Simulation summary

compound & case & method & remark & A(¹⁹⁷Au) principal value (smallest in magnitude) [MHz] & ¹⁹⁷Au principal hyperfine coupling constant of intermediate magnitude [MHz] & A(¹⁹⁷Au) principal value (largest in magnitude) [MHz] & core-polarization part of the isotropic ¹⁹⁷Au hyperfine coupling [MHz] \\
\hline
monoclinic HfO$_{2}$ & Au$_\text{Hf}$ defect, charge 0, spin 1/2, about C1 symmetry, nucleus: Au with 4 O at 1.94 to 2.01 Å, part of the defect, 3.01 Å from the atom with the most spin & DFT-HSE06 & transition-metal guests' couplings missed their lab check; this charge is never the stable one & 0.34 & 0.73 & 1.97 & -1.82 \\